Compound; Space group; System; Method; Remark; Result
diffusion of the interstitial H along the Σ5 (310)[001] symmetric tilt grain boundary in diamond-cubic Si; -; charge state q = 0; DD-PBE0; "not checked against measurements; its electronic state is unsure"; "migration barrier (along [001]) 0.61 eV; migration barrier in the easiest direction minus the bulk's 0.17 eV; migration barrier in the easiest direction minus the bulk's, plus the segregation energy -0.30 eV"
free-standing (101) slab of nonpolar orthorhombic (Pbcn) HfO2 with 12 cation layers; -; indices in the a, b, c = 4.9, 5.7, 5.2 Å setting, adsorbate-free; one-shot HSE06 on r2SCAN+rVV10 orbitals and geometries; "not checked against measurements; the k-mesh can miss a band edge"; electron affinity (from the bulk band edge, mean of both faces) 1.41 eV
4H-SiC; P63mc; Ca on C's site, on the 2b site with 4 Si neighbours at a mean 1.88 Å; HSE; a charge may not be stable; "zero phonon line (hole capture at charge +1) 1.62 eV; relaxation energy (hole capture at charge +1) 0.36 eV; mean phonon energy (hole capture at charge +1) 74 meV; lower bound on the Huang Rhys factor (hole capture at charge +1) 4.8; classical barrier to nonradiative capture (hole capture at charge +1) 1.13 eV; emission peak if radiative (hole capture at charge +1) 1.27 eV"
homonuclear pair of neutral cesium atoms in isolation; -; zero of energy at infinitely separated atoms, lowest electronic state obtained; scalar-relativistic r2SCAN; not checked against measurements; "interaction energy (3.75 Å apart) 0.031 eV; interaction energy (4 Å apart) -0.110 eV"
ZrO2 (zirconia); P42/nmc; Ca_{Zr} center, μ_i = μ_i(pure element) for every species; r2SCAN with HSE06 band edges; not checked against measurements; "formation energy with Fermi level in mid gap 3.23 eV; most stable charge with Fermi level in mid gap -2 e"
ZnTe (zinc telluride); -; B_{Te} center; G0W0 from r2SCAN + r2SCAN+rVV10 relaxation energies; "spin-orbit coupling matters here, and is left out; not converged with the cell's size; not checked against measurements"; transition level above valence band (-1/-2) 1.29 eV
gas-phase reaction e + PtO(OH) → OH⁺ + PtO + 2e; -; -; CCSD(T)//ωB97X-D3(BJ); "not checked against measurements; some of this molecule's thresholds have a large triples correction; spin-contaminated"; thermochemical threshold energy at 0 K 16.39 eV
parallel bilayer of GaS on H-MoTe2 sliding from AbA BccB to AbA CaaC stacking; -; atomic planes listed from the bottom, A/B/C for anions, layers strained to share one in-plane unit cell; HSE06-D3(BJ) on r2SCAN+rVV10 geometries; not checked against measurements; "change in the electrostatic potential step (vacuum above minus below) 46.3 mV; switchable 2D polarization (half the magnitude of the change in the vertical dipole per area) 0.205 pC/m"